Computed values

[DFT-HSE06] rutile tin dioxide, aluminum substituting for tin next to aluminum substituting for tin, lowest formation energy configuration for each q (remark: not checked against measurements): relaxation volume in charge state 0 = -13.1 Å^3
[HSE06 on r2SCAN geometries] rutile GeO2 (P42/mnm) with a 4.17% Mo fraction on the Ge sublattice (1.5×10²¹ cm⁻³), periodic dopants in charge state q = 0, undoped lattice parameters from r2SCAN, w/o SOC (remark: not checked against measurements): energy shift of the top of the valence band on doping, with the cores of the host atoms lined up = -0.014 eV, Bloch character retained by the valence band edge = 99 %, Mo share of the VB edge = 0.1 %, exchange splitting of the valence band maximum (minority minus majority spin) = 0.013 eV, energy shift of the bottom of the conduction band on doping, with the cores of the host atoms lined up = 0.195 eV, CBM spectral weight = 94 %
[r2SCAN ΔSCF on HSE06 geometries] HfO2/SiO2/Si(110), Si atom (bonded to 3 O at 1.71 Å and 1 Hf at 3.13 Å; 1.3 Å from the defect's centre; 1.6 Å into the amorphous SiO2 from the Si/SiO2 interface at the channel's upper face) at an O vacancy (charge 0; 2.2 Å into the amorphous SiO2 from the SiO2/HfO2 interface nearest the channel's upper face) in a stack (remark: atoms' shifts narrowly missed their lab check; one small model of the interface; the frozen core made Si's shifts 12% too large in test molecules; includes this model's interface dipole): binding-energy shift of the Si 2p photoemission line from its mean position in the defect-free Si interior = 1.60 eV
[HSE06 ΔSCF on r2SCAN+rVV10 geometries] siloxane-terminated α-quartz SiO2(0001) surface, Al atom (bonded to 2 C and Cl, and to O of the surface) of intact adsorbed AlMe2Cl, adsorbed at a surface density of 0.70 × 10¹⁴ per cm² (remark: not checked against measurements): Al 2p3/2 core-electron binding energy shift (ΔCEBE) relative to Al attached to 2 C and Cl in an isolated (CH3)2AlCl molecule = -1.44 eV